Calculated properties

LC-ωPBE-D3(BJ)/SMD//B3LYP-D4 gives the aqueous cleavage of the Si-B bond of SiH2(OH)-BH3⁻ (a cluster model of boron-doped silicon) by HF2⁻ with NH4⁺ (explicit solvation by 3 extra waters, 1 molar etchant in preassociated form, direct channel, not via an adduct) (remark: this method missed its lab check) a G(reactant complex) − G(separated reactants) at 25 °C of 23.4 kJ/mol, a free energy ΔG at 25 °C of the first activated complex, for transfer of H, taking the separated reactants as zero of 87.5 kJ/mol, a Gibbs energy change on forming the intermediate (bond not yet broken) from the isolated reactants at 25 °C of 39.8 kJ/mol and a Gibbs free energy change from the separated reactants to the product complex at 25 °C of -84.5 kJ/mol.

HSE06 predicts that a platinum atom occupying a hafnium lattice site (Pt_{Hf}) in zircon-type hafnium orthosilicate (remark: spin-orbit coupling matters here, and is left out; less sure for a partly filled d or f shell; a charge may not be stable; the carriers may be the host's own; the host's gap may be too narrow) has a transition level ε(2+/1+) measured from the VBM of 0.18 eV and a transition level ε(2+/1+) measured down from the CBM of 7.06 eV.

rev-vdW-DF2 gives subsurface O_i in Rh(100) (1.7 O atoms/nm², lowest-energy site 2.15–4.3 Å below the surface) a lowest of the three vibrational frequencies of O (host atoms fixed) of 563 cm-1, an O local vibrational mode (LVM) frequency, middle of three, host frozen of 580 cm-1 and a highest of the three vibrational frequencies of O (host atoms fixed) of 591 cm-1.

RPBE on r2SCAN geometries predicts that an additional palladium atom in the amorphous W₂C matrix (inserted into the largest voids, then relaxed, average over sites) (remark: the same calculation in r2SCAN missed its lab check; a learned potential made the glass; the glass settled further at some sites; single hops understate the barrier to diffusion) has a migration barrier of the lowest-energy single hop, relative to its starting site of 1.92 eV.

r2SCAN predicts that a vacant O site with NH introduced, located close to where amorphous SiO₂ meets amorphous InGaZnO₄ in model 2 (d_int = 1.3 Å (in a-InGaZnO₄, from interface #2)) (remark: one site in one model; a lower structure may be missing; the passivant doesn't stay bonded at the defect; the defect moves or rebonds away from this site; includes a wider rearrangement of the stack; an unsure charge correction; not checked against measurements) has a ΔE_pass vs. gas-phase N₂ and H₂ molecules, negative if exothermic, EF at the mid-gap of a-InGaZnO₄ of -0.46 eV and a reaction energy of defect + NH₃ → passivated defect + H₂ (negative if exothermic), Fermi level at mid-gap of amorphous InGaZnO₄ of 0.53 eV.

r2SCAN gives a Si dangling bond with three N back-bonds and added SH near the Si₃N₄ interface on the polar faces of GaN (depth 1.0 Å in a-Si₃N₄ from interface 2 with the N face (0001̄) of GaN) (remark: one site in one model; one charge is only metastable; the glass itself may hold the carrier; a lower structure may be missing; the passivant also bonds to other atoms; the passivant doesn't stay bonded at the defect; the defect moves or rebonds away from this site; a nearby site is lower; a lower state of another sort isn't counted; the same calculation in HSE06 missed its lab check) a thermodynamic charge transition level ε(+2/+1) referenced to the GaN valence band maximum of 2.86 eV.

rev-vdW-DF2 predicts that the band of the antisymmetric deformation of CH3 bonded to Al (2 modes per cell) at the reacting site after the step AlHMe2 → AlMe2* + H* on clean Mo(110) surface (cell covering 1.1 square nanometres) (remark: not checked against measurements; the product may have lower forms) has an IR intensity per cell with the field normal to the surface of 0.7 km/mol.

HISS predicts that N on O's site in ZrSiO4 in I41/amd (net spin 1 μB at charge +2 and 0 μB at charge +1, in a metastable form at charge +2) (remark: one charge is never the lowest (negative U); the same atoms are lower as another defect; such values missed their lab check) has a lattice relaxation energy in charge state +2, starting from the relaxed structure of charge state +1 of 1.51 eV, a Huang-Rhys parameter for charge state +2, from the relaxed geometry of charge state +1 of 29, an effective phonon energy at charge +2, +2/+1 configuration coordinate of 47 meV, a lattice relaxation energy in charge state +1, starting from the relaxed structure of charge state +2 of 1.57 eV, a Huang-Rhys parameter for charge state +1, from the relaxed geometry of charge state +2 of 28 and an effective phonon energy at charge +1, +2/+1 configuration coordinate of 51 meV.

ωB97M-V/SMD//B3LYP-D4 predicts that the scission by HF(aq) with CH3COOH(aq) of the Si–N bond in the Si(NH₂)₂(OH)-NHSiH₃ cluster model of SiN_x (associative mechanism, 3 additional explicit waters, preformed etchant complex at 1 mol/L) (remark: this method missed its lab check; the change with temperature is unreliable; probably overstates the barrier, as another protonated group would leave first; ωB97M-V's Si-N barriers are far below those from measured etch rates) has a Δ‡G at 80 °C (greatest increase from the reactants or any preceding local minimum) of 27.5 kJ/mol and a log10 k (Eyring, per bond, k in s⁻¹, 80 °C, 1 M preassociated etchant) of 8.8.

r2SCAN predicts that a defect pair of a zinc atom occupying a gallium lattice site and a vacant oxygen site (Zn_{Ga}–Vac_{O}) in β-gallia (defect charge +1, 3-fold O site (O–Ga 1.84–1.94 Å) and 4-fold Ga site (Ga–O 1.84–1.87 Å)) has an average Bader charge of 2 O atoms 4.9 Å from the defect center of -1.31 e.

rev-vdW-DF2 gives the band of the Si-O stretch of OH bonded to Si (mixed with the bend of OH bonded to Si; motion of the slab's own bonds; 10 modes per cell) at the reacting site before the step O-H* + RuCpEt(CO)2 → O-Ru(C5H5)(CO)2* + C2H6 on SiO₂(101) (α-cristobalite, 4.9 single silanols/nm²) (cell covering 1.6 square nanometres) a mean bond length ⟨r⟩ of the stretching bonds of 1.645 angstrom.

HSE06-D3//r2SCAN+rVV10 gives Mo(CO)₆ on GaN(0001) with the top Ga atoms 75% NH₂- and 25% NH₃-covered (molecularly adsorbed at 0.95 per nm²) (remark: not checked against measurements; the slab has an unscreened polarization field) an adsorption energy, negative when adsorption is favourable of -0.50 eV.

G0W0@ωB97X-D3(BJ)//ωB97X-D3(BJ) predicts that gaseous GaMe2(OSiMe3) (name: dimethyl(trimethylsiloxo)gallium) (remark: not checked against measurements) has a binding energy of occupied level 2, counted from the highest, with levels of like energy grouped of 10.1 eV, a binding energy of occupied level 3, counted from the highest, with levels of like energy grouped of 10.4 eV, a binding energy of occupied level 4, counted from the highest, with levels of like energy grouped of 11.7 eV, a binding energy of occupied level 5, counted from the highest, with levels of like energy grouped of 11.8 eV, a binding energy of occupied level 6, counted from the highest, with levels of like energy grouped of 12.1 eV and a binding energy of occupied level 7, counted from the highest, with levels of like energy grouped of 13.4 eV.

r2SCAN+rVV10 gives the reaction Te (adatom) + As (top layer) → Te (top layer) + As (adatom) (an adatom's exchange into the top layer) on clean GaAs (110) (cell cross-section 1.35 nm² parallel to the surface) (remark: not checked against measurements) an activation energy of 0.78 eV and a reverse activation barrier Ea(rev) of 0.51 eV.

ωB97M-V//ωB97X-D3(BJ) predicts that gaseous Fe(CO)3(thf) (name: tricarbonyl(tetrahydrofuran)iron) (remark: a ground state's spin is unsure) has a positive-ion energy change on relaxing from the neutral's geometry of -0.83 eV.

ωB97X-D3(BJ) gives the reactant complex (RC) of the protolysis Al(NH₂)₂Cl(g) + NH₃(g) → Al(NH₂)₃(g) + HCl(g) (multiplicity = 1) an Al–Cl distance (bond broken in the reaction) of 2.15 angstrom, an Al–Cl Mayer BO (bond cleaved in the reaction) of 1.05, a H–N distance (bond broken in the reaction) of 1.02 angstrom, a H–N Mayer BO (bond cleaved in the reaction) of 0.96, an Al–N distance (bond formed in the reaction) of 2.03 angstrom and a Mayer bond order (MBO) of the Al–N bond created during the reaction of 0.55.

r2SCAN predicts that an O atom (bonded to 3 In; 2.61 Å from the defect) at an O vacancy (charge +2; the missing O was bonded to 2 In and 1 Ga; nearest metals In at 2.3 Å, In at 2.4 Å, Ga at 3.3 Å, In at 3.4 Å and In at 3.6 Å) in a-In-Ga-O (cation ratio In:Ga = 1:1) (remark: not checked against measurements; a learned potential made the glass; without the cell's charged background, about 0.2 eV higher per unit of positive charge; with the core hole its sign may differ) has an O 1s binding energy shift without final-state effects, relative to the O average in the defect-free film of 0.08 eV and an initial-state oxygen 1s core-electron binding energy minus that of the same atom without the defect of 0.37 eV.

DLPNO-CCSD(T)/CBS//B3LYP-D4 plus ωB97M-V/SMD solvation gives Si-C scission in SiF₃-CH₂OH by H₃O⁺-mediated hydrolysis in water, modelling a low-k film before or after plasma exposure (explicit solvation by 3 further H2O, 1 mol dm⁻³ etchant, by an associative mechanism) (remark: this method missed its lab check; the change with temperature is unreliable; probably too high, as the hydronium must stay beside the bond) a common logarithm of the transition-state theory (TST) rate per bond per second in 1 molar etchant at 80 °C of -16.1 and a common logarithm of the transition-state theory (TST) rate per bond per second in 1 molar etchant at 160 °C of -12.8.

ωB97X-D3(BJ) predicts that the transition state for the gas-phase protolysis reaction B(CH₃)₃ + HI → BI(CH₃)₂ + CH₄ (via the spin-singlet route) has an absolute value of the imaginary frequency of 896 cm-1, a B–H distance for the extra bond between the two reactants of 1.45 angstrom, a Mayer bond order (MBO) of the additional B–H bond linking the reactants of 0.21 and a sum of Hirshfeld charges on the atoms of the first reactant of 0.02 e.

r2SCAN predicts that a single O vacancy in the near-interface region of an amorphous SiO₂/(2̄01)-oriented β-Ga₂O₃ structure (5.1 Å into the amorphous SiO2 from interface 1, total charge 0, reaction: Si-Si + H2O → Si-OH + H-Si) (remark: one path at one site in one model; an end point may not be fully relaxed; not checked against measurements) has an initial-state energy relative to the isolated neutral site and gas-phase H₂O of 0.18 eV and an energy of the transition state with respect to the neutral site plus free H₂O of 1.42 eV.

HSE06 (relaxed in HSE06) gives a substitutional fluorine impurity (F_O) in an amorphous oxide of In and Zn in the atomic ratio 1:1 (original local environment of the O site: 2 Zn at 1.96 and 2.22 Å, 2 In at 2.09 and 2.14 Å) (remark: a learned potential made the glass; not checked against measurements; one site in one model) a Fermi level, counted upwards from the conduction band minimum, at which the ion takes two electrons and parts into a neutral O vacancy and a distant ion (charge +1) of 0.66 eV.

TASK on r2SCAN+rVV10 geometries gives wurtzite AlN(0001) sandwiched between short-circuited Ru(0001) electrodes (8 cation planes thick, hcp Ru strained to fit the film, abrupt single-domain model, with 1/3 N added for each outermost cation at its top interface, polarized toward the top interface) (remark: not checked against measurements; sensitive to the k-mesh in the reference capacitor) a change in electron barrier height at the top interface relative to the stoichiometric interface of -0.24 eV.

rev-vdW-DF2 predicts that Ru(Me-amd)2(CO)2 adsorbed on Ru(10-15) precovered with 17.7 Si per nm² (1.69 nm² cell, Me-amd: N,N'-dimethylacetamidinate) (remark: this method missed its lab check on clean surfaces; the layer is metastable) has a surface binding energy of the adsorbate, Eb (negative if bound) of -2.40 eV.

r2SCAN molecular dynamics predicts that one impact of a neutral 25 eV Ar atom on hydroxylated monoclinic HfO₂(1̄11) with 2.3 terminal OH and 2.3 bridging OH per nm², after 4.6 exchanges per nm² of OH for F (normal incidence, aimed 0.1 Å from the highest Hf atom, on a line passing 1.88 Å from an F 0.6 Å above the top and 0.10 Å from an Hf 0.4 Å below the top, slab at 0 K, depths below the host's highest atom, negative above it) (remark: the total energy wasn't well conserved; one trajectory, not a mean) has a ΔE_pot(t = 1.2 fs) of -0.02 eV, a ΔE_pot(t = 7.1 fs) of -0.06 eV, a ΔE_pot(t = 13 fs) of -0.06 eV, a ΔE_pot(t = 18.9 fs) of 0.57 eV, a ΔE_pot(t = 24.9 fs) of 7.28 eV and a ΔE_pot(t = 30 fs) of 20.72 eV.